First-principles data

According to PBEsol+DMFT, Mg4MnCd3S4Te4 in Cm has a largest lasting moment of a d shell in the paramagnet of 4.832 μB and a largest instantaneous moment of a d shell of 4.850 μB. At the PBEsol+DMFT level, La3MnGaS7 in P6_3 (remark: not the ground state) shows a largest lasting moment of a d shell in the paramagnet of 4.720 μB and a largest instantaneous moment of a d shell of 4.750 μB.